Computed values

HfSnPtSe6 in Cm, neutral H interstitial (H_i), 27-atom cell, from the pure elements by LDA (remark: doubtful: it includes the strain energy of another functional's geometry) => E_form 0.51 eV
MgScInS4 in Imma, Te-on-S substitution (TeS) (next to 1 In, 1 Mg and 2 Sc), 1 in 16 by r²SCAN => substitution energy 1.54 eV
Ge2Si5C(010) surface in Cm, 3.7 Å film by r²SCAN => computed bandgap energy 0.31 eV
CeNi2Si2 in I4/mmm, neutral Si vacancy (VSi), 25-atom cell, from the pure elements by r2SCAN+rVV10 => E_form 3.25 eV
W4Mo3C7 in P-6m2 by PBEsol => c33 948.6 GPa, c44 301.5 GPa, Poisson's ratio (Hill) 0.209
Ba3OsRu2Rh3P6 in F222 by PBEsol => volume per atom 19.4 Å3/atom
InGa5N5As in Cm, Zn substituting for Ga (site 2 of 5), 1 in 15 by r²SCAN => density of states within about 0.4 eV of the Fermi energy 0.028 states/eV per atom
Al5As3Se3 in Pm, neutral As interstitial, 33-atom cell, from the pure elements by HSE06 (remark: doubtful: it includes the strain energy of another functional's geometry) => E_form 2.32 eV
CoTi2Se4(110) surface in C2/m, 10.0 Å film by r²SCAN => magnetic moment 0.43 μ_B/atom
CaPt2Ga2 in P4/nmm, neutral Ga-on-Ca antisite defect (GaCa), 30-atom cell by r²SCAN => density of states within about 0.4 eV of the Fermi energy 0.362 states/eV per atom
Ga5AlAs2Sb4 in Cm, neutral Ga vacancy (VGa) (site 5 of 5), 36-atom cell by r2SCAN+D4 => computed HOMO-LUMO energy gap ΔE_HL 0.000 eV
V2Pd2C in R-3m by r²SCAN => a-axis lattice constant 2.854 angstrom, unit cell dimension c 26.27 angstrom, crystallographic density D_x 8.780 g/cm^3, average nearest-neighbour interatomic distance 2.265 angstrom, shortest interatomic distance d_min 1.997 angstrom
In3Ga2P5(010) surface in Imm2, 10.1 Å film by r2SCAN+D3(BJ)-ATM => CBM depth below vacuum 3.81 eV
FeAu4 in I4/mmm, (001) surface, 9.9 Å film by HISS (remark: doubtful: it includes the strain energy of another functional's geometry) => surface energy 0.93 J/m²
W2P3 in C2/m, (100) surface, 10.4 Å film by EV93 => work function φ 4.95 eV
CaY2Cu in P4/mmm, (110) surface, 9.9 Å film by HSEsol+SOC (remark: doubtful: it includes the strain energy of another functional's geometry) => surface energy 0.85 J/m²
Sr2PtH4 in I4/mmm by r²SCAN => computed largest eigenvalue gap in the neighborhood of the Fermi level 1.280 eV, computed HOMO-LUMO energy gap ΔE_HL 1.280 eV
Bi2SSe2, neutral Se vacancy (VSe) (3-fold site) in a sheet, 35-atom cell, from the pure elements by GAM (remark: doubtful: it includes the strain energy of another functional's geometry) => E_form 1.18 eV
Cs3RbF8 in Immm by r2SCAN+SOC => enthalpy of formation -1.86 eV per atom
MnRuCoSn(110) surface in F-43m, 8.6 Å film by N12 => magnetic moment 0.98 μ_B/atom
BaWN3 in C2/m, (010) surface, 7.7 Å film by HSE06 => computed minimum direct energy gap 1.860 eV
Pd4Au4Ag(100) surface in I4/mmm, 4.2 Å film by rev-vdW-DF2 => computed bandgap energy 0.00 eV
Co2Cu5(100) surface in Immm, 4.9 Å film by LDA => maximum atom-resolved spin moment 1.710 μB
Ca2Al2O5 in Ima2, Ag-on-Ca substitution (AgCa), 1 in 8 by PBEsol => total spin magnetic moment of the cell 1 μB, maximum atom-resolved spin moment 0.372 μB